{"formula": "alpha-quartz GeO2", "sg": "P3121", "case": "F on O's site next to a vacancy of O, in its lowest form at each charge", "xc": "DFT-HSE06", "remark": "not checked against measurements", "lowest diagonal component of the elastic dipole tensor in its principal axes, for charge state +1 and a Fermi level at the valence band edge (positive if it swells the crystal) [eV]": -4.7, "elastic dipole P_mid (intermediate eigenvalue, positive for outward expansion of the crystal), charge +1, E_F = VBM [eV]": -3.9, "maximum eigenvalue of the elastic dipole tensor P_ij for q = +1 and E_F = E_VBM (positive = expansive) [eV]": 1.1}
{"formula": "rutile tin dioxide", "case": "nearest-neighbor Sb_Sn–V_O pair, most stable geometry for each charge state", "xc": "DFT-r2SCAN", "remark": "the pair may not be bound; not checked against measurements", "lowest diagonal component of the elastic dipole tensor in its principal axes, for charge state +3 and a Fermi level at the valence band edge (positive if it swells the crystal) [eV]": -6.1, "elastic dipole P_mid (intermediate eigenvalue, positive for outward expansion of the crystal), charge +3, E_F = VBM [eV]": 4.7, "maximum eigenvalue of the elastic dipole tensor P_ij for q = +3 and E_F = E_VBM (positive = expansive) [eV]": 6.1}
{"formula": "magnesium oxide (MgO)", "sg": "Fm-3m", "case": "nearest-neighbor F_O–Ti_Mg pair, most stable geometry for each charge state", "xc": "DFT-r2SCAN", "remark": "the supercell may bias an open shell's anisotropy; not checked against measurements", "lowest eigenvalue of the elastic dipole tensor in charge state 0 (positive for lattice expansion) [eV]": 4.2, "P_2 (q = 0), elastic dipole tensor eigenvalue with P_1 ≤ P_2 ≤ P_3 (positive for expansion) [eV]": 8.7, "P_1 in the 0 charge state (elastic dipole principal values ordered P_1 ≥ P_2 ≥ P_3, positive for dilatation of the crystal) [eV]": 13.4}
{"formula": "wurtzite aluminum nitride", "case": "nearest-neighbor Ga_Al–Si_Al pair, most stable geometry for each charge state", "xc": "DD-r2SCAN", "remark": "not checked against measurements", "lowest diagonal component of the elastic dipole tensor in its principal axes, for charge state -1 and a Fermi level at the valence band edge (positive if it swells the crystal) [eV]": 2.9, "elastic dipole P_mid (intermediate eigenvalue, positive for outward expansion of the crystal), charge -1, E_F = VBM [eV]": 8.0, "maximum eigenvalue of the elastic dipole tensor P_ij for q = -1 and E_F = E_VBM (positive = expansive) [eV]": 14.0}
{"formula": "bixbyite yttrium oxide", "case": "nearest-neighbor Ge_Y–N_O pair, most stable geometry for each charge state", "xc": "DFT-HSE06", "remark": "not checked against measurements", "lowest eigenvalue of the elastic dipole tensor in charge state 0 (positive for lattice expansion) [eV]": -10.4, "P_2 (q = 0), elastic dipole tensor eigenvalue with P_1 ≤ P_2 ≤ P_3 (positive for expansion) [eV]": -9.6, "P_1 in the 0 charge state (elastic dipole principal values ordered P_1 ≥ P_2 ≥ P_3, positive for dilatation of the crystal) [eV]": -5.4}
{"formula": "ferroelectric orthorhombic hafnium oxide", "case": "nearest-neighbor N_O–N_O pair, most stable geometry for each charge state", "xc": "DFT-r2SCAN", "remark": "the supercell may bias an open shell's anisotropy; not checked against measurements", "lowest diagonal component of the elastic dipole tensor in its principal axes, for charge state +1 and a Fermi level at the valence band edge (positive if it swells the crystal) [eV]": 1.5, "elastic dipole P_mid (intermediate eigenvalue, positive for outward expansion of the crystal), charge +1, E_F = VBM [eV]": 8.0, "maximum eigenvalue of the elastic dipole tensor P_ij for q = +1 and E_F = E_VBM (positive = expansive) [eV]": 14.4}
{"formula": "α-quartz SiO2", "sg": "P3221", "case": "Al on Si's site next to S on O's site, in its lowest form at each charge", "xc": "DFT-r2SCAN", "remark": "not checked against measurements", "lowest diagonal component of the elastic dipole tensor in its principal axes, for charge state -1 and a Fermi level at the valence band edge (positive if it swells the crystal) [eV]": 3.6, "elastic dipole P_mid (intermediate eigenvalue, positive for outward expansion of the crystal), charge -1, E_F = VBM [eV]": 5.5, "maximum eigenvalue of the elastic dipole tensor P_ij for q = -1 and E_F = E_VBM (positive = expansive) [eV]": 12.1}
{"formula": "HZO (HfZrO4)", "sg": "Pc", "case": "nearest-neighbor Mg_Hf–Ta_Hf pair, ordered phase of the alloy, minimum-energy defect configuration at each q", "xc": "DFT-r2SCAN", "remark": "the supercell may bias an open shell's anisotropy; not checked against measurements", "lowest diagonal component of the elastic dipole tensor in its principal axes, for charge state -2 and a Fermi level at the valence band edge (positive if it swells the crystal) [eV]": -3.2, "elastic dipole P_mid (intermediate eigenvalue, positive for outward expansion of the crystal), charge -2, E_F = VBM [eV]": 2.7, "maximum eigenvalue of the elastic dipole tensor P_ij for q = -2 and E_F = E_VBM (positive = expansive) [eV]": 4.8}